We ran PBEsol ΔSCF on r2SCAN geometries on an O atom (bonded to 3 Zr at 2.00 to 2.25 Å; 1.9 Å from the defect's centre; 5.3 Å into the amorphous ZrO2 from the electrode's outer plane) at an O vacancy (4.1 Å into the amorphous ZrO2 from the electrode's outer plane) in a stack of a-ZrO$_2$ between two TiN(001) contacts (5.2 extra O/nm²) (remark: atoms' shifts narrowly missed their lab check; one small model of the interface; includes a wider rearrangement of the stack; atoms move off their sites; a lower structure may be missing; the oxide's binding energies are probably too high) and found that its O 1s BE (vs. E$_F$, calibrated to one measured line) is 530.01 eV.
We ran rev-vdW-DF2 on Al(N(CH3)2)2(CH3) adsorbed on Al-terminated D023-ZrAl3(110) and found that its shortest Al_ads–Al_surf distance is 2.86 Å, its closest Al(ads)–Zr(surf) contact is 3.05 Å, its closest N(ads)–Al(surf) contact is 2.01 Å, its internal Al-C bond length of the adsorbate is 1.99 Å, its longest Al–N bond in the adsorbed species is 2.04 Å and its internal C-N bond length of the adsorbate is 1.48 Å.
We ran optB88-vdW//rev-vdW-DF2 on the reaction W(CH$_3$)$_6$(g) + 3/4 (CH$_3$)$_3$CNH$_2$(g) → W(s) + 3 CH$_3$CH$_2$CH$_3$(g) + 3/4 NH$_3$(g) (remark: this method missed its lab check, putting depositions too far uphill) and found that its ZPE-uncorrected reaction energy (electronic energies only) is -4.94 eV, its reaction free energy at 200 °C with each gas at 1 bar is -6.06 eV, its reaction free energy at 300 °C with each gas at 1 bar is -6.32 eV and its reaction free energy at 400 °C with each gas at 1 bar is -6.56 eV.
When an O atom (bonded to 3 Ga; 3.41 Å from the defect) at interstitial H (charge +1; as a hydroxyl; nearest metals Ga at 2.4 Å, In at 2.6 Å, Ga at 3.1 Å, Ga at 3.2 Å and In at 3.2 Å) in amorphous indium gallium oxide with an atomic In:Ga ratio of 1:2 is calculated with r2SCAN (remark: such values missed their lab check; a learned potential made the glass; includes a lasting rearrangement of the glass), the ¹⁷O NMR quadrupolar coupling parameter C_Q is 5.02 MHz and the quadrupole asymmetry parameter η is 0.56.